Nb4ZnGe3 (I4/mcm) by r2SCAN → E_form -0.40 eV per atom
SrCoN (P42/mmc) by r2SCAN+rVV10 → D_calc 5.32 g cm⁻³, formation energy with respect to competing phases -12 meV/atom, cohesive energy of the solid 4.53 eV per atom, DOS at the Fermi level 0.06 per eV per atom
Na2WO4 (Fddd), element: Na, temperature: 600, vacancies: 2 by PET-MAD corrected by r2SCAN, by classical dynamics → log₁₀ of the sodium self-diffusion coefficient (or its upper limit) from molecular dynamics with a DFT-corrected interatomic potential at 600 K with 2% of Na sites vacant -6.22 cm²/s, logarithm of the sodium ion conductivity (or its upper limit) at 600 K with 2% vacancies on the sodium sublattice -1.08 log₁₀ of S/cm, activation energy of sodium self-diffusion with 2% vacancies on the sodium sublattice from molecular dynamics with a DFT-corrected interatomic potential 0.18 eV
3C-SiC:NV⁻ (side C, strain ε = (+1.2%, +2%, −2%)) by PBE (216 sites) → axial zero-field splitting 740.9 MHz, transverse anisotropy parameter E 230 MHz, a_iso(¹³C) at C1 48.9 MHz